DFT results

the aqueous cleavage of the Si-O bond of Si(NH2)3-OSiH3 (a cluster model of silicon oxynitride) by F⁻ with NH4⁺, 3 further explicit waters, etchant at 1 mol/L, its parts already together, associative path / ωB97M-V/C-PCM//B3LYP-D4 (remark: this method missed its lab check) / Gibbs energy of the third intermediate relative to the separated reactants (adduct, 25 °C) -22.8 kJ/mol / Gibbs energy of the fourth transition state relative to the separated reactants (Si-O breaks, 25 °C) 40.3 kJ/mol / Gibbs energy of the product complex relative to the separated reactants (25 °C) -0.5 kJ/mol